a substrate-free ZrO$_{2}$ film 6 cation layers thick, cut parallel to the (101) plane of the tetragonal P42/nmc crystal (indexed on a 3.6 × 3.6 × 5.2 Å cell, 1×2 cell, bare, doped with 2 Al for Zr and 1 O vacancy per 91 Å² cell, dopants in the second cation layer) was studied in r²SCAN+rVV10 (remark: not checked against measurements; includes a move of the O vacancy to the surface), where its mean effective coordination number (ECoN) of Al equals 4.0, its mean Al bond distance equals 1.818 Å, its avg. Al partial charge (Bader) equals 2.50 e, its d$_{min}$(Al–Al) equals 6.11 Å, its shortest Al–vacancy distance d(Al–V_O) equals 4.54 Å and its mean per-bond change in bond vector at large distances from the dopants equals 0.03 Å.